Within r²SCAN, a sheet of Sn2GeTeSe5 is found to have a formation energy from the elements of -0.24 eV per atom.
Within MACE-MPA-0 (machine-learned potential), Au4CuAgSn6 (space group P3m1) is found to have a formation energy from the elements of -0.13 eV per atom.
GeSb2Se4 (space group R3m) was studied in r²SCAN (remark: doubtful: it includes the strain energy of another functional's geometry), where its formation energy from the elements equals -0.22 eV per atom.
Within PBE+D4, Sr4As2O (space group I4/mmm) (remark: doubtful: it includes the strain energy of another functional's geometry) is found to have a formation energy from the elements of -1.59 eV per atom.
Fe2AlO4 spinel was studied in GGA-PBEsol, where its formation energy from the elements equals -1.83 eV per atom.
A sheet of W3S5Se (space group Cm) (1 layer) was studied in LDA (remark: doubtful: it includes the strain energy of another functional's geometry), where its formation energy from the elements equals -0.91 eV per atom.
Within PBE+D3(BJ), SeS3 (space group Cmc21) is found to have a formation energy from the elements of 0.15 eV per atom.
Within SevenNet-l3i5 (machine-learned potential), ordered Ge0.375Sn0.25Si0.375 (space group Cm) is found to have a formation energy from the elements of 0.08 eV per atom.
Experimentally, TiO2 (phase not stated) has a formation enthalpy of -944.7 kJ/mol, or -3.264 eV/atom (298 K). Within r²SCAN, TiO2(B) (space group C2/m) (remark: doubtful: it includes the strain energy of another functional's geometry) is found to have a formation energy from the elements of -3.33 eV per atom.
Sc2GaN3 (space group P-3m1) was studied in RPBE (remark: doubtful: it includes the strain energy of another functional's geometry), where its formation energy from the elements equals -1.07 eV per atom.
Within PET-MAD-S 1.6 (machine-learned potential), CsKH2F4 (space group I422) is found to have a formation energy from the elements of -2.40 eV per atom.
Within GGA-PBEsol, LuBiV2O8 (space group I-4) is found to have a formation energy from the elements of -2.54 eV per atom.
Sn2S3Te (space group P21/m) was studied in PET-OMAD-S+D3(BJ) (machine-learned potential), where its formation energy from the elements equals -0.44 eV per atom.
Within GGA-PBEsol, Na4MoWO8 (space group F-43m) (remark: doubtful: it includes the strain energy of another functional's geometry) is found to have a formation energy from the elements of -2.14 eV per atom.
Within LDA, Sr3CaPd4In2 (space group P1) is found to have a formation energy from the elements of -0.73 eV per atom.
Within GGA-PBEsol, ordered GaP0.5As0.5 (space group P3m1) is found to have a formation energy from the elements of -0.34 eV per atom.
Within LDA, a sheet of MoReS4 (space group Cm) (1 layer) is found to have a formation energy from the elements of -0.81 eV per atom.
Within GGA-PBE, Pt2Pd4GeSi2 (space group Amm2) is found to have a formation energy from the elements of -0.60 eV per atom.
PbSnSSe (space group R3m) was studied in GGA-PBE (remark: doubtful: it includes the strain energy of another functional's geometry), where its formation energy from the elements equals -0.48 eV per atom.
IrCoNiAl3 (space group P4mm) was studied in PET-OMat-S (machine-learned potential), where its formation energy from the elements equals -0.73 eV per atom.
Pb2STe (space group R-3m) was studied in SevenNet-l3i5 (machine-learned potential), where its formation energy from the elements equals -0.47 eV per atom.
Within PBE+D3(BJ), Sn7ZnO8 (space group Cm) is found to have a formation energy from the elements of -1.32 eV per atom.
Within GGA-PBE, ZnCdSn2O6 (space group Cm) is found to have a formation energy from the elements of -1.45 eV per atom.
ZrTiPt2Si2 (space group Pmn21) was studied in PET-OMat-S (machine-learned potential), where its formation energy from the elements equals -1.07 eV per atom.